First-principles data

β-Ga2O3 (C2/m) with Sb on 8.33% of the Ga sites (3.2×10²¹ cm⁻³), periodic array of neutral dopants, site beside 6 O, at the undoped r2SCAN lattice, site symmetry m, no spin-orbit coupling
functional: LAK on r²SCAN geometries
remark: not checked against measurements
calculated band gap of the undoped host: 3.246 eV
calculated gap between the doped cell's filled and empty bands (at the sampled k-points): 1.663 eV

HfO2/SiO2 on Si0.75Ge0.25(001) strained to Si, mean line of the regular Si atoms inside the amorphous SiO2 on the channel's lower face in a stack
functional: r²SCAN ΔSCF on HSE06 geometries
remark: one small model of the interface; the alloy is an ordered stand-in; the frozen core made Si's shifts 12% too large in test molecules; includes this model's interface dipole
core-level Si 2p binding-energy shift (relative to the mean line inside the Si0.75Ge0.25): 4.02 eV

gaseous IrCl3Br, name: bromotrichloroiridium
functional: B2GP-PLYP-D3(BJ)//ωB97X-D3(BJ)
remark: not checked against measurements
anion vertical detachment energy: 4.53 eV

Ge-H bond cleavage in GeH(SiH3)(OH)-H (a cluster model of SiGe) by F⁻ in aqueous solution, extra explicit waters: 3, etchant: 1 M, mechanism: associative
functional: LC-ωPBE-D3(BJ)/SMD//B3LYP-D4
remark: this method missed its lab check; the change with temperature is unreliable; rough, as its top isn't a saddle; ωB97M-V's barriers for Ge and SiGe are far above those from measured etch rates
log10 of the Eyring rate per bond in s⁻¹ (80 °C, 1 mol/L of etchant): -12.3

SnCl2(OH)2 → SnCl(OH)2 + Cl (gas phase)
functional: r²SCAN-D4//ωB97X-D3(BJ)
remark: not checked against measurements
bond dissociation energy at 0 K: 3.56 eV

gaseous SiHBr3, name: tribromosilane
functional: binary-encounter-Bethe (BEB) theory on Hartree-Fock orbitals with an ωB97M-V threshold
remark: not checked against measurements
peak total electron-impact ionization cross section: 14.4 Å²
electron energy at the peak of the ionization cross section: 63 eV

aqueous reaction in which H2O2 oxidizes Si(OH)F2-H at its Si–H bond, 3 additional explicit water molecules, 1 M etchant, stepwise oxidation
functional: B3LYP-D4/C-PCM
remark: this method missed its lab check
Gibbs energy rise at 25 °C (between the two points that set ωB97M-V's barrier): 78.0 kJ/mol

zinc incorporated on the ruthenium sublattice at the Σ5 (310) symmetric tilt grain boundary about [001] in CsCl-type RuAl, 1.18 at/nm² of solute
functional: LAK + Landauer transport
remark: the same calculation in r2SCAN missed its lab check on pure metals' clean boundaries; may not be converged
specific resistance added to the clean boundary's: -0.23 fΩ m²
specific resistance: 2.34 fΩ m²
mean electron reflection probability: 75.3 %
Landauer conductance per area: 0.3213 ×10¹⁵ S/m²

2H-MoSe2 in P63/mmc, #194, Nb-for-Mo substitution (Nb_Mo), Δμi = 0 for all elements, relative to the elemental phases
functional: HSE06
remark: a hybrid suits this metal reservoir poorly; not checked against measurements
formation energy with Fermi level in mid gap: -1.24 eV
most stable charge with Fermi level in mid gap: -1 e
formation energy with Fermi level at valence band top (charge 0): -0.70 eV
formation energy with Fermi level at valence band top (charge -1): -0.53 eV

initially bare Ag(100), after adsorbing 3.0 Cl per nm², reaction Cl(g) → Cl(surface), 1.33 nm² cell
functional: RPBE//r²SCAN+rVV10
remark: r2SCAN+rVV10 missed its lab check
mean reaction energy (from zero up to this coverage): -2.67 eV

CoSi2 in Fm-3m, Cu migration by the vacancy mechanism, on Si's site, paired with a vacancy of Si
functional: RPBE on r²SCAN geometries
remark: the same calculation in r2SCAN missed its lab check; a structure wasn't relaxed in its final electronic state
activation energy of diffusion at a fixed vacancy concentration: 1.16 eV

amorphous In-Ga-Zn oxide (In:Ga:Zn = 1:3:2), O atom (bonded to 2 In and 1 Ga; 3.66 Å from the defect) at interstitial H (charge -1; as a hydroxyl; nearest metals Ga at 2.4 Å, Zn at 2.5 Å, In at 3.1 Å, Ga at 3.4 Å and Zn at 3.7 Å)
functional: LAK on r²SCAN geometries
remark: such values missed their lab check; a learned potential made the glass; it may ionize in a larger cell; metals trap two of the electrons, and in HSE06 such forms are almost never as stable as charge +1
quadrupole coupling C_Q of ¹⁷O: 3.93 MHz

a-Ta2O5 with a surface OH coverage of 4.7 per nm², tricarbonyl(trimethylenemethane)ruthenium adsorbed on a full inhibitor layer of bis(dimethylamino)dimethylsilane (bound by SiMe2(NMe2)2 + H* → SiC4H12N* + C2H7N; 3.1 per nm²), less one molecule per cell,, in-plane cell area 1.27 nm², pressure of the gas 10 Pa
functional: transition-state theory on ωB97M-V//r²SCAN+rVV10
remark: not checked against measurements; one patch of a glass that a learned potential made; the slab has a lower form; with estimated vibrations
log10 of the equilibrium fractional coverage by the intact molecule, ignoring reactions (250 °C): -9.1

AlN(0001) slab with its topmost Al atoms present as 75% Al–OH and 25% Al–H2O, band of the wag of OH2 bonded to Al (the lower in wavenumber of 2 such; one mode per cell), 1.0 nm² surface cell
functional: PBEsol
remark: not checked against measurements; the slab has an unscreened polarization field
infrared intensity (per cell, field normal to the surface): 38 km/mol

formation of [Ga(C2H4NO2)(H2O)4]²⁺ and 2 H2O from [Ga(H2O)6]³⁺ and C2H4NO2⁻ in aqueous solution, ligand, in any protonation state: acetohydroxamate
functional: ωB97M-V/SMD//B3LYP-D4 with 12 explicit outer waters plus a DLPNO-CCSD(T) correction found without them
remark: the same calculation in ωB97M-V/SMD missed its lab check; the method's mean absolute error on like measurements is 2.3 log units
log10 of the binding constant at 25 °C: 13.8

IrAl in Pm-3m, free-standing 0.49 nm diameter [110] nanowire, 6 atoms per repeat, as Al3Ir3, 300 K, current along the wire
functional: PBEsol on rescaled r²SCAN geometries
remark: not checked against measurements; functionals differ widely on its moments; its moments gain little, and may vanish with more k-points
ballistic conductance (Fermi level shifted by -0.2 eV): 1.78 G₀
ballistic conductance (Fermi level shifted by -0.1 eV): 2.07 G₀
ballistic conductance (Fermi level shifted by +0.1 eV): 2.88 G₀
ballistic conductance (Fermi level shifted by +0.2 eV): 2.98 G₀